{"compound": "wurtzite ZnO(0001) film sandwiched between Si-terminated CoSi2(111) electrodes under short-circuit conditions", "system": "monodomain film of 8 cation layers, CoSi2 in the fluorite structure strained to match it, abrupt interfaces", "method": "r2SCAN+rVV10", "remark": "not checked against measurements; an electrode reconstructed; carriers spilled into the film in r2SCAN+rVV10, so barriers and fields reflect a pinned band edge, not the interface", "ratio of the out-of-plane polarization in the middle of the film to that of the bulk [%]": 103}
{"compound": "wurtzite GaN(0001) film sandwiched between Ti-terminated TiC(111) electrodes under short-circuit conditions", "system": "single-domain film of 8 cation layers, sharp interfaces, rocksalt TiC electrodes strained to the film lattice", "method": "r2SCAN+rVV10", "remark": "not checked against measurements; a band edge is near the Fermi level in r2SCAN+rVV10, so carriers may spill into the film", "ratio of the out-of-plane polarization in the middle of the film to that of the bulk [%]": 102}
{"compound": "wurtzite AlN(0001) thin-film capacitor with its top and bottom Al(001) electrodes shorted together", "system": "single-domain film of 8 cation layers, abrupt interfaces, fcc-Al coherently strained to the film", "method": "r2SCAN+rVV10", "remark": "not checked against measurements; an electrode reconstructed", "ratio of the out-of-plane polarization in the middle of the film to that of the bulk [%]": 100}
{"compound": "MFM capacitor at V = 0 (film: Pca21 Hf0.5Zr0.5O2 (001), both electrodes: W (110))", "system": "8 cation monolayers, ordered alloy, bcc W epitaxially strained to the film, abrupt interfaces, single domain, cubic fluorite reference for P, modified top interface (outermost cations all Y, 1/2 O vacancies per outermost cation), P directed from the top electrode into the film", "method": "r2SCAN+rVV10", "remark": "not checked against measurements", "ratio of the out-of-plane polarization in the middle of the film to that of the bulk [%]": 91}
{"compound": "short-circuited MoN(0001)/Pca2_1-ZrO2(001)/MoN(0001) heterostructure with each electrode terminated by its N plane", "system": "thickness 8 cation planes, NiAs-structured MoN strained in plane to the ferroelectric, atomically sharp interfaces, monodomain, polarization with respect to the cubic fluorite phase", "method": "r2SCAN+rVV10", "remark": "not checked against measurements; the electrode is strained by up to 7.6%; an electrode reconstructed", "ratio of the out-of-plane polarization in the middle of the film to that of the bulk [%]": 137}
{"compound": "a shorted capacitor of tetragonal (P4mm) PbTiO3 (001) between RuO2-ended SrRuO3(001) electrodes", "system": "25 cation planes thick, ending in PbO, cubic perovskite SrRuO3 strained to fit the film, abrupt single-domain model", "method": "r2SCAN+rVV10", "remark": "not checked against measurements; carriers spilled into the film in r2SCAN+rVV10, so barriers and fields reflect a pinned band edge, not the interface", "ratio of the out-of-plane polarization in the middle of the film to that of the bulk [%]": 85}
{"compound": "MFM capacitor at V = 0 (film: Pca21 Hf0.5Zr0.5O2 (111), both electrodes: Ru (0001))", "system": "6 cation planes thick, ordered alloy, hcp Ru strained to fit the film, abrupt single-domain model, polarization counted from cubic fluorite, with 1/2 O removed for each outermost cation at its top interface, polarized away from the top interface", "method": "r2SCAN+rVV10", "remark": "not checked against measurements", "ratio of the out-of-plane polarization in the middle of the film to that of the bulk [%]": 114}
{"compound": "a shorted capacitor of tetragonal (P4mm) PbTiO3 (001) between Rh-ended RhAl(001) electrodes", "system": "17 cation planes thick, ending in TiO2, CsCl-type RhAl strained to fit the film, abrupt single-domain model", "method": "r2SCAN+rVV10", "remark": "not checked against measurements; the electrode is strained by up to 7.8%; carriers spilled into the film in r2SCAN+rVV10, so barriers and fields reflect a pinned band edge, not the interface", "ratio of the out-of-plane polarization in the middle of the film to that of the bulk [%]": 82}
{"compound": "a shorted capacitor of wurtzite Al0.67Sc0.33N (0001) between Mo(110) electrodes", "system": "6 cation planes thick, ordered alloy with zigzag chains of the rarer cation, bcc Mo strained to fit the film, abrupt single-domain model", "method": "r2SCAN+rVV10", "remark": "not checked against measurements; the film is so thin that its interfaces distort its middle", "ratio of the out-of-plane polarization in the middle of the film to that of the bulk [%]": 103}
{"compound": "wurtzite Al0.67Sc0.33N(0001) thin-film capacitor with its top and bottom Pt(001) electrodes shorted together", "system": "film: 8 cation layers, single domain, alloy ordering: zigzag minority-cation chains, electrodes: FCC Pt strained to film, interfaces: abrupt", "method": "r2SCAN+rVV10", "remark": "not checked against measurements; the electrode is strained by up to 5.8%", "ratio of the out-of-plane polarization in the middle of the film to that of the bulk [%]": 99}
{"compound": "short-circuited metal-ferroelectric-metal capacitor of P4mm PbZr0.5Ti0.5O3(001) with NiO2-terminated LaNiO3(001) as the metal", "system": "17 cation planes thick, ending in PbO, ordered alloy, cubic perovskite LaNiO3 strained to fit the film, abrupt single-domain model", "method": "r2SCAN+rVV10", "remark": "not checked against measurements; the electrode is strained by up to 5.1%; carriers spilled into the film in r2SCAN+rVV10, so barriers and fields reflect a pinned band edge, not the interface", "ratio of the out-of-plane polarization in the middle of the film to that of the bulk [%]": 88}
{"compound": "short-circuited metal-ferroelectric-metal capacitor of P4mm KNbO3(001) with VO2-terminated SrVO3(001) as the metal", "system": "film: 17 cation layers, termination: KO, electrodes: SrVO3 (cubic perovskite) strained to the film, model: abrupt single-domain", "method": "r2SCAN+rVV10", "remark": "not checked against measurements; carriers spilled into the film in r2SCAN+rVV10, so barriers and fields reflect a pinned band edge, not the interface", "ratio of the out-of-plane polarization in the middle of the film to that of the bulk [%]": 94}
{"compound": "T-phase (P4mm) BaTiO3 (001) layer between two grounded Ir (001) contacts", "system": "16 cation planes thick, ending in TiO2 below and BaO above, fcc Ir strained to fit the film, abrupt single-domain model, polarized toward the top interface", "method": "r2SCAN+rVV10", "remark": "not checked against measurements", "ratio of the out-of-plane polarization in the middle of the film to that of the bulk [%]": 113}
{"compound": "a shorted capacitor of polar (Pca21) Hf0.5Zr0.5O2 (001) between Mo(110) electrodes", "system": "8 cation planes thick, ordered alloy, bcc Mo strained to fit the film, single domain, polarization counted from cubic fluorite, with Si in place of all the outermost cations at its top interface, polarized toward the top interface", "method": "r2SCAN+rVV10", "remark": "not checked against measurements; an interface reacted", "ratio of the out-of-plane polarization in the middle of the film to that of the bulk [%]": 89}
{"compound": "short-circuited WN(0001)/Pca2_1-HfO2(001)/WN(0001) heterostructure with each electrode terminated by its W plane", "system": "thickness 8 cation planes, NiAs-structured WN strained in plane to the ferroelectric, atomically sharp interfaces, monodomain, polarization with respect to the cubic fluorite phase", "method": "r2SCAN+rVV10", "remark": "not checked against measurements; the electrode is strained by up to 6.7%", "ratio of the out-of-plane polarization in the middle of the film to that of the bulk [%]": 107}
{"compound": "T-phase (P4mm) PbTiO3 (001) layer between two grounded Pt (001) contacts", "system": "17 cation planes thick, ending in TiO2, fcc Pt strained to fit the film, abrupt single-domain model, with Nb in place of all the outermost cations at its top interface, polarized away from the top interface", "method": "r2SCAN+rVV10", "remark": "not checked against measurements", "ratio of the out-of-plane polarization in the middle of the film to that of the bulk [%]": 103}
{"compound": "short-circuited TiN(111)/Pca2_1-HfO2(001)/TiN(111) heterostructure with each electrode terminated by its Ti plane", "system": "monodomain film of 4 cation layers, rocksalt TiN electrodes strained to the film lattice, sharp interfaces, P relative to cubic fluorite", "method": "r2SCAN+rVV10", "remark": "not checked against measurements; rough, as the film has no bulk-like middle", "ratio of the out-of-plane polarization in the middle of the film to that of the bulk [%]": 102}
{"compound": "short-circuited ZrB2(0001)/Pca2_1-ZrO2(001)/ZrB2(0001) heterostructure with each electrode terminated by its B plane", "system": "thickness 8 cation planes, AlB2-structured ZrB2 strained in plane to the ferroelectric, atomically sharp interfaces, monodomain, polarization with respect to the cubic fluorite phase", "method": "r2SCAN+rVV10", "remark": "not checked against measurements", "ratio of the out-of-plane polarization in the middle of the film to that of the bulk [%]": 112}
{"compound": "T-phase (P4mm) PbTiO3 (001) layer between two grounded V (001) contacts", "system": "17 cation-containing layers, TiO2 facing the electrodes, body-centred cubic V strained into registry with the film, atomically abrupt, monodomain", "method": "r2SCAN+rVV10", "remark": "not checked against measurements; the electrode is strained by up to 7.9%; carriers spilled into the film in r2SCAN+rVV10, so barriers and fields reflect a pinned band edge, not the interface", "ratio of the out-of-plane polarization in the middle of the film to that of the bulk [%]": 96}
{"compound": "short-circuited Ni(111)/Hf0.5Zr0.5O2(111)/Ni(111) capacitor with the film in the ferroelectric Pca2_1 phase", "system": "6-cation-layer film, cation-ordered, fcc Ni electrodes strained to the film's lattice, monodomain, sharp interfaces, polarization referenced to the cubic fluorite phase", "method": "r2SCAN+rVV10", "remark": "not checked against measurements", "ratio of the out-of-plane polarization in the middle of the film to that of the bulk [%]": 103}
{"compound": "short-circuited metal-ferroelectric-metal capacitor of P4mm BaTiO3(001) with RuO2-terminated SrRuO3(001) as the metal", "system": "film: 21 cation layers, termination: BaO, electrodes: SrRuO3 (cubic perovskite) strained to the film, model: abrupt single-domain", "method": "r2SCAN+rVV10", "remark": "not checked against measurements; a band edge is near the Fermi level in r2SCAN+rVV10, so carriers may spill into the film", "ratio of the out-of-plane polarization in the middle of the film to that of the bulk [%]": 72}
{"compound": "short-circuited TiC(111)/Pca2_1-Hf0.5Zr0.5O2(001)/TiC(111) heterostructure with each electrode terminated by its C plane", "system": "8 cation planes thick, ordered alloy, rock-salt TiC strained to fit the film, single domain, polarization counted from cubic fluorite", "method": "r2SCAN+rVV10", "remark": "not checked against measurements; an electrode reconstructed; an interface reacted", "ratio of the out-of-plane polarization in the middle of the film to that of the bulk [%]": 108}
{"compound": "MFM capacitor at V = 0 (film: Pca21 Hf0.5Zr0.5O2 (001), both electrodes: Au (111))", "system": "8-cation-layer film, cation-ordered, fcc Au electrodes strained to the film's lattice, monodomain, sharp interfaces, polarization referenced to the cubic fluorite phase", "method": "r2SCAN+rVV10", "remark": "not checked against measurements; an electrode reconstructed", "ratio of the out-of-plane polarization in the middle of the film to that of the bulk [%]": 102}
{"compound": "a shorted capacitor of tetragonal (P4mm) PbTiO3 (001) between Ni-ended NiAl(001) electrodes", "system": "17 cation planes thick, ending in PbO, CsCl-type NiAl strained to fit the film, abrupt single-domain model", "method": "r2SCAN+rVV10", "remark": "not checked against measurements", "ratio of the out-of-plane polarization in the middle of the film to that of the bulk [%]": 91}